DFT results

r2SCAN gives Ti2TcRu (space group No. 225) a real part of the dielectric constant at a wavelength of 633 nm of 31 and an imaginary part of the relative permittivity at 633 nm of 31.

r2SCAN+U predicts that MnTa2O6 (space group No. 13) has a ΔHf of -2.98 eV atom⁻¹.

r2SCAN predicts that LaCo4Ge4 (space group No. 87) has an average Bader charge of La of 1.51 e, an average Bader charge of Co of -0.15 e and an average Bader charge of Ge of -0.23 e.

r2SCAN gives Mg4RhIn3 (space group P4/mmm) a R(450 nm) of 75 %, a R(550 nm) of 70 %, a R(633 nm) of 79 % and a R(650 nm) of 80 %.

r2SCAN+U gives Ra2LuMoO6 (space group Immm) an energy above the convex hull of 0.0 meV atom⁻¹, a crystallographic density Dx of 9.09 g/cm3 and a formation energy with SOC of -3.022 eV atom⁻¹.

r2SCAN gives CaAu3InAl (space group C2/c) an electronic density of states at the Fermi level N(EF) of 0.34 per eV per atom.

r2SCAN gives BaCuGa (space group No. 198) an interband ε2 at 3 eV of 8.0 and an interband ε2 at 5 eV of 3.1.

r2SCAN+rVV10 gives C10H8Cl2CuN2 (space group No. 15) a ΔHf of -0.12 eV atom⁻¹.

r2SCAN+rVV10 shifted to the HSE06 gap predicts that NaAuH3 (space group No. 2) has a long-wavelength refractive index of 2.25, a high-frequency dielectric constant ε∞ of 5.07, a RI at 589 nm of 2.53, a birefringence Δn at long wavelengths of 0.480, a birefringence Δn at 589 nm of 0.839 and a lowest photon energy with direct absorption coefficient α_dir ≥ 1 μm⁻¹ of 2.71 eV.

r2SCAN predicts that Ba6PdPt (space group P-31c) has a magnetic moment per atom of 0.08 μB per atom.

r2SCAN + SOC predicts that Ra3TiO5 (space group No. 140) has a r2SCAN+SOC band gap of 3.14 eV.

r2SCAN predicts that Ba2IrAu (space group No. 11) has a Drude plasma energy ħΩ_p of 2.49 eV, a root-mean-square Fermi velocity of 3.23 ×10⁵ m/s, a product of resistivity and mean free path of 27.9 ×10⁻¹⁶ Ω m², a minimum unscreened plasma frequency of 2.11 eV, a highest plasma frequency ωp in any direction of 2.99 eV and a ρ0λ along the best axis of 21.1 ×10⁻¹⁶ Ω m².